With DFT (r2SCAN), we obtain for the Al_Hf-Lu_Hf associate in monoclinic HfO2 (q = -2) (remark: such values missed their lab check) an initial-state O 1s core-level shift ΔE_B with respect to the perfect crystal for the atom at 0.8 Å from the defect centre of -1.07 eV, an initial-state O 1s core-level shift ΔE_B with respect to the perfect crystal for the atom at 2.2 Å from the defect centre of -0.57 eV, an initial-state O 1s core-level binding-energy shift relative to the perfect crystal (single atom 2.4 Å from the defect center, lower value of the 2 inequivalent sites at that distance) of -0.62 eV, an initial-state O 1s core-level binding energy shift relative to the pristine crystal for an atom 2.4 Å from the defect center (higher value of 2 inequivalent site types at that distance) of -0.55 eV, an initial-state O 1s core-level binding-energy shift relative to the perfect crystal (single atom 3.0 Å from the defect center, lower value of the 2 inequivalent sites at that distance) of -0.73 eV and an initial-state O 1s core-level binding energy shift relative to the pristine crystal for an atom 3.0 Å from the defect center (higher value of 2 inequivalent site types at that distance) of -0.46 eV.

With r²SCAN+rVV10, we obtain for the reaction O-AlMe2* + glycol → O-AlMe(OCH2CH2OH)* + CH4 (co-reactant's ligand exchange; following O-H* + AlMe3 → O-AlMe2* + CH4; the grafted Al is bonded to one O and one OH of the surface) on (101) face of α-cristobalite (SiO2) bearing 4.9 single silanols (≡Si–OH) per square nanometre (1.63 nm² supercell) a TS bond length of the new Al-O bond of 1.87 Å, a TS bond length of the new H-O bond of 1.57 Å, a TS bond length of the new H-C bond of 1.39 Å, a transition-state O-H bond length, shorter of the two bonds broken of 1.01 Å, a transition-state O-H bond length, longer of the two bonds broken of 1.25 Å and a TS bond length of the scissile Al-C bond of 2.07 Å.

Calculations on the Be_Si-P_C associate in 4H-CSi (most stable geometry for each charge state) with DFT (r2SCAN) (remark: not checked against measurements) yield a V_rel (q = -1, E_F = VBM) of 9.4 Å3, a relaxation volume at charge -1, Fermi level at the bottom of the conduction band of 9.0 Å3, a change in formation energy per unit tensile biaxial strain in the (001) plane for charge state -1 with the Fermi level at the valence band maximum of -205 meV/%, a strain derivative of the defect formation energy for uniaxial stress along [100] (tensile strain positive), charge state -1, E_F at the VBM, minimum over defect orientations of -88 meV/% and a maximum strain derivative of the defect formation energy over orientations, uniaxial tension along [100], charge state -1, Fermi level at the VBM of -79 meV/%.